Computed values

Calculations on the etch step *HfCl2 + *O + HF(g) + HF(g) → *HfCl2-F + *O-H + HF(g) (HF splitting its H-F bond over HfCl2 and O, with a second HF as the proton's relay) on chlorinated m-HfO₂(-111), terminal Cl 2.3 nm⁻², bridging Cl 6.9 nm⁻² (at a site where one Hf atom starts bonded to O at 1.98, O at 2.03, O at 2.06, O at 2.17, O at 2.31, Cl at 2.42, Cl at 2.73 Å, 1.31 nm² cell) with rev-vdW-DF2//r²SCAN+rVV10 (remark: not checked against measurements; includes the strain of a crowded layer) yield a pre-reaction coadsorption energy of both molecules, negative when bound of -0.68 eV, an overall reaction energy, separated reactants to separated products of 0.73 eV, an E_rxn at the best site found, isolated reactants to isolated products of -0.99 eV and a reaction energy to the adsorbed products, referenced to the separated reactants, excluding desorption of 0.12 eV.
Calculations on LiPd in P-6m2 (at the r2SCAN equilibrium geometry) with LAK + Boltzmann transport with a constant mean free path (remark: not checked against measurements) yield a three-axis average of the transverse orbital MR at a field-mean free path product of 100 T nm of 0.19 %, a three-axis average of the transverse orbital MR at a field-mean free path product of 1000 T nm of 8.8 %, an orbital magnetoresistance with field parallel to current (average of three axes, B times mean free path = 100 T nm) of 0.007 % and an orbital magnetoresistance with field parallel to current (average of three axes, B times mean free path = 1000 T nm) of 0.25 %.
Calculations on an O atom (bonded to 1 In, 1 Ga and 1 Zn; 3.47 Å from the defect) at an O vacancy (charge +2; the missing O was bonded to 2 In and 1 Zn; nearest metals Zn at 2.8 Å, In at 2.9 Å, Zn at 3.2 Å, In at 3.3 Å and Ga at 3.6 Å) in underdense amorphous InGaZnO₄ of density 5.53 g/cm³ with DFT (r2SCAN) (remark: such values missed their lab check; a learned potential made the glass) yield a nuclear quadrupole coupling constant C_Q of ¹⁷O of 3.72 MHz and a η (EFG) of 0.64.
With ωB97M-V//ωB97X-D3(BJ), we obtain for the Cl⁻ + PHCl⁺ ion-pair channel of gas-phase PHCl₂ under electron impact (remark: not checked against measurements) a thermodynamic threshold (T = 0 K) of 8.76 eV.
With rev-vdW-DF2, we obtain for CH₂OH on F/Mo(110) at an F precoverage of 10.7 atoms/nm² (cell cross-section 1.12 nm^2) (remark: the layer rearranges into a higher form than its reference, and a lower one may exist; the layer has a lower arrangement that the search missed) a Bader charge on the adsorbate (net) of -0.24 e, a work-function difference between the surface with and without the adsorbate of -0.21 eV and a highest harmonic wavenumber of the adsorbate of 3303 cm-1.
With r²SCAN ΔSCF on r²SCAN+rVV10 geometries, we obtain for a C atom (bonded to 3 H and C; one of 4 alike) of intact adsorbed SiH3(NiPr2) on adsorbate-free Si(100) with buckled Si-Si dimers in a p(2×2) arrangement (areal coverage of 0.85 per square nanometer) (remark: not checked against measurements; at best metastable, as a reacted form is lower) a C 1s core-level shift (CLS) from the line of C with bonds to 3 H and to C in gas-phase SiH₃(NiPr₂) of -0.29 eV, an initial-state contribution to the C 1s core-level shift relative to C bonded to 3 H and C in gas-phase SiH₃(NiPr₂) of 1.20 eV and a final-state contribution to the C 1s core-level shift relative to C bonded to 3 H and C in gas-phase SiH₃(NiPr₂) of -1.49 eV.
Calculations on the recoil ejection of NH2 from the surface of rearranged form of α-cristobalite SiO2(101) with NH2 (whole NH₂ group kicked along the outward surface normal, 1 N–Si bond to the surface, group's N atom 0.89 Å below the topmost atom, 1.63 nm² cell, 0 K) with RPBE on r²SCAN geometries (remark: not checked against measurements) yield a frozen-geometry removal energy E_rem of neutral NH₂ of 4.80 eV.
With PBEsol on r²SCAN geometries, we obtain for W dissolved in copper dialuminide (CuAl₂) in I4/mcm (chemical potentials bounded by the elemental phases or spontaneous vacancy formation, competing compounds not considered) (remark: the same calculation in r2SCAN missed its lab check) a Cu-rich equilibrium activation enthalpy of diffusion via V_Al, with its most stable site as the zero of energy of 2.18 eV and an activation energy for Al-vacancy-mediated diffusion at equilibrium under Al-rich conditions, referenced to the most stable site of 2.54 eV.
Calculations on substitutional N at the W site 5.1 Å below the Si-terminated (112) surface of tetragonal WSi₂ (relaxed N position: off-site) with RPBE on rescaled rev-vdW-DF2 geometries (remark: the same calculation in rev-vdW-DF2 missed its lab check on pure metals) yield a substitution energy of N for W (N referenced to gas-phase NH₃ minus 3/2 H₂, W to solid W) of 4.83 eV.
With B2GP-PLYP-D3(BJ)//ωB97X-D3(BJ), we obtain for gaseous Co(CO)4 (name: tetracarbonylcobalt) (remark: spin-contaminated) an IP_vert of 8.21 eV.
With DFT (r2SCAN), we obtain for a Ga atom (bonded to 4 O; to 5 O without the defect; 3.07 Å from the defect) at interstitial H (charge -1; as H on metal; nearest metals In at 1.7 Å, In at 2.1 Å, Zn at 2.9 Å, Ga at 3.0 Å and In at 3.1 Å) in amorphous In-Ga-Zn-O (In:Ga:Zn = 4:2:3) (remark: such values missed their lab check; a learned potential made the glass; usually not the lowest form at this charge) a quadrupole interaction constant C_Q of the ⁷¹Ga nucleus of -19.0 MHz and a η (EFG) of 0.47.
Calculations on Mo on Al's site in wurtzite AlN in P63mc (charge +3, no free-carrier scattering, 1e20 defects/cm³) with HSE06 (partly with r²SCAN force constants) + T-matrix and Boltzmann transport (remark: the same calculation in r2SCAN missed its lab check on dopants that give free carriers; from a small supercell, whose images affect the defect strongly) yield a mean phonon-defect scattering rate τ⁻¹ at 2 THz from the mass perturbation VM alone of 0.98 ns⁻¹, a mean phonon-defect scattering rate τ⁻¹ at 3 THz from the mass perturbation VM alone of 7.6 ns⁻¹, a mean phonon-defect scattering rate τ⁻¹ at 4 THz from the mass perturbation VM alone of 51 ns⁻¹, a mean phonon-defect scattering rate τ⁻¹ at 6 THz from the mass perturbation VM alone of 190 ns⁻¹, a mean phonon-defect scattering rate τ⁻¹ at 8 THz from the mass perturbation VM alone of 60 ns⁻¹ and a mean phonon-defect scattering rate τ⁻¹ at 12 THz from the mass perturbation VM alone of 64 ns⁻¹.